beta-Si$_3$N$_4$, vacancy–H defect pair ($\mathrm{Va_{N}}$–$\mathrm{H_{i}}$), 3-fold Si-coordinated N site, mean distance 1.74 Å, total magnetic moment 1 μB for q = -1 and 0 μB for q = -2, metastable configuration for q = -1; r2SCAN + one-dimensional multiphonon theory with HSE06 coupling (remark: one charge is never the lowest (negative U); other routes probably dominate; such values missed their lab check badly, and real capture can be far faster); direct multiphonon capture cross-section at 300 K (electron capture at charge -1) 1.4e-23 cm²
zinc-blende GaAs, N–vacancy defect pair ($\mathrm{N_{As}}$–$\mathrm{Va_{As}}$), spin-polarized, total moment 1 μB at charge state 0 and 0 μB at charge state -1, not the lowest-energy structure but a metastable one at charge state 0; HSE06 + one-dimensional multiphonon theory (remark: one charge is never the lowest (negative U); one vibration describes it poorly; from an extrapolated curve; near or past the s-wave limit, so it only shows fast capture; such values missed their lab check badly, and real capture can be far faster); direct multiphonon capture cross-section at 300 K (hole capture at charge -1) 6.4e-14 cm²; direct multiphonon capture cross-section at 150 K (hole capture at charge -1) 6.6e-14 cm²; direct multiphonon capture cross-section at 450 K (hole capture at charge -1) 5.5e-14 cm²; direct multiphonon capture coefficient at 300 K (hole capture at charge -1) 9.9e-07 cm³/s; activation energy of the capture cross-section near 300 K (hole capture at charge -1) -0.01 eV
wurtzite AlN, Ti–H defect pair ($\mathrm{Ti_{Al}}$–$\mathrm{H_{i}}$), spin-polarized, total moment 0 μB at charge state +2 and 1 μB at charge state +1, not the lowest-energy structure but a metastable one at charge state +2; HISS + one-dimensional multiphonon theory with HSE06 coupling (remark: one charge is never the lowest (negative U); the pair isn't bound at some charges; such values missed their lab check badly, and real capture can be far faster); direct multiphonon capture cross-section at 300 K (hole capture at charge +1) 1e-23 cm²
rutile TiO$_2$ [P4$_2$/mnm], Ti-site Pt ($\mathrm{Pt_{Ti}}$), N↑ − N↓ equivalent to 0 μB at q = 0 and 1 μB at q = -1; HSE06 + one-dimensional multiphonon theory (remark: depends on the cell's size; from an extrapolated curve; such values missed their lab check badly, and real capture can be far faster); direct multiphonon capture cross-section at 300 K (electron capture at charge 0) 2.9e-15 cm²; direct multiphonon capture cross-section at 150 K (electron capture at charge 0) 4.6e-15 cm²; direct multiphonon capture cross-section at 450 K (electron capture at charge 0) 2.2e-15 cm²; direct multiphonon capture coefficient at 300 K (electron capture at charge 0) 3.6e-08 cm³/s; activation energy of the capture cross-section near 300 K (electron capture at charge 0) -0.02 eV
alpha-Al$_2$O$_3$ [R$\bar{3}$c], La–vacancy defect pair ($\mathrm{La_{Al}}$–$\mathrm{Va_{O}}$), N↑ − N↓ equivalent to 1 μB at q = -1 and 0 μB at q = -2; r2SCAN + one-dimensional multiphonon theory with HSE06 coupling (remark: the spin is unsure; a lower electronic state was found; one charge would lose its carrier to a band; depends on where the coupling is taken; such values missed their lab check badly, and real capture can be far faster); direct multiphonon capture cross-section at 300 K (electron capture at charge -1) 3.8e-23 cm²
cubic Y$_2$O$_3$ [Ia$\bar{3}$], Y-site Ca ($\mathrm{Ca_{Y}}$), Y site with O coordination number 6 and average bond distance 2.28 Å, supercell moment 1 μB for charge 0, 0 μB for charge -1; r2SCAN + one-dimensional multiphonon theory with HSE06 coupling (remark: the same atoms are lower as another defect; depends on the cell's size; the host also self-traps holes; from an extrapolated curve; such values missed their lab check badly, and real capture can be far faster); direct multiphonon capture cross-section at 300 K (hole capture at charge -1) 3.8e-15 cm²
wurtzite GaN, Zn–vacancy defect pair ($\mathrm{Zn_{Ga}}$–$\mathrm{Va_{Ga}}$), spin-polarized, total moment 0 μB at charge state 0 and 1 μB at charge state -1, not the lowest-energy structure but a metastable one at charge state -1; DD-r2SCAN + one-dimensional multiphonon theory with HSE06 coupling (remark: the same atoms are lower as another defect; other routes probably dominate; such values missed their lab check badly, and real capture can be far faster); direct multiphonon capture cross-section at 300 K (hole capture at charge -1) 1.3e-19 cm²
c-In$_2$O$_3$, In-site Re ($\mathrm{Re_{In}}$), 6-fold O-coordinated In site, mean distance 2.18 Å, total magnetic moment 2 μB for q = +2 and 3 μB for q = +1, metastable configuration for q = +2; HSE06 + one-dimensional multiphonon theory (remark: other routes probably dominate; such values missed their lab check badly, and real capture can be far faster); direct multiphonon capture cross-section at 300 K (electron capture at charge +2) 9.7e-17 cm²; direct multiphonon capture cross-section at 150 K (electron capture at charge +2) 2.1e-16 cm²; direct multiphonon capture cross-section at 450 K (electron capture at charge +2) 5.8e-17 cm²; direct multiphonon capture coefficient at 300 K (electron capture at charge +2) 2.4e-09 cm³/s; activation energy of the capture cross-section near 300 K (electron capture at charge +2) -0.03 eV
monoclinic HfO$_2$, Nb–H defect pair ($\mathrm{Nb_{Hf}}$–$\mathrm{H_{i}}$), spin-polarized, total moment 0 μB at charge state +2 and 1 μB at charge state +1, not the lowest-energy structure but a metastable one at charge state +1; HISS + one-dimensional multiphonon theory with HSE06 coupling (remark: the pair isn't bound at some charges; other routes probably dominate; such values missed their lab check badly, and real capture can be far faster); direct multiphonon capture cross-section at 300 K (electron capture at charge +2) 3.3e-19 cm²
alpha-quartz SiO$_2$, B–P defect pair ($\mathrm{B_{Si}}$–$\mathrm{P_{Si}}$), spin-polarized, total moment 1 μB at charge state -1 and 0 μB at charge state -2, not the lowest-energy structure but a metastable one at charge state -2; HISS + one-dimensional multiphonon theory with HSE06 coupling (remark: one charge is never the lowest (negative U); the pair isn't bound at some charges; the repulsion is overstated; such values missed their lab check badly, and real capture can be far faster); direct multiphonon capture cross-section at 300 K (electron capture at charge -1) 1.5e-19 cm²
c-Si, Ga–Zn defect pair ($\mathrm{Ga_{Si}}$–$\mathrm{Zn_{Si}}$), N↑ − N↓ equivalent to 1 μB at q = 0 and 0 μB at q = -1; HISS + one-dimensional multiphonon theory with HSE06 coupling (remark: the carrier changes its orbital on the way; from an extrapolated curve; other routes probably dominate; such values missed their lab check badly, and real capture can be far faster); direct multiphonon capture cross-section at 300 K (hole capture at charge -1) 7e-14 cm²
monoclinic ZrO$_2$, Zr-site Pb ($\mathrm{Pb_{Zr}}$), N↑ − N↓ equivalent to 1 μB at q = +1 and 0 μB at q = 0; HSE06 + one-dimensional multiphonon theory (remark: the host also self-traps holes; from an extrapolated curve; such values missed their lab check badly, and real capture can be far faster); direct multiphonon capture cross-section at 300 K (hole capture at charge 0) 9.6e-16 cm²; direct multiphonon capture cross-section at 150 K (hole capture at charge 0) 2.1e-16 cm²; direct multiphonon capture cross-section at 450 K (hole capture at charge 0) 2.3e-15 cm²; direct multiphonon capture coefficient at 300 K (hole capture at charge 0) 6.2e-09 cm³/s; activation energy of the capture cross-section near 300 K (hole capture at charge 0) 0.06 eV